We ran r²SCAN+rVV10 on the Nb2Se(001)/ZrC(100) interface, fit 2 and found that its work of separation is 1.66 J/m², its shortest distance across is 2.12 Å and its contact potential is -0.355 eV.
We ran r²SCAN+rVV10 on the Sr2ZnN2(001)/Ge(100) interface, fit 4 and found that its work of separation is 0.939 J/m², its shortest distance across is 1.83 Å and its interface dipole is -2.47 eV.
We ran r²SCAN+rVV10 on P21/m Bi2In4S9(001) on F-43m AlAs(110) and found that its work of separation is 1.24 J/m², its shortest distance across is 2.26 Å and its interface dipole is -0.0392 eV.
When the WC(10-10)/La2O2Te(103) interface is calculated with r²SCAN+rVV10 (remark: this method failed a lab check: work of separation), the work of separation is 1.21 J/m².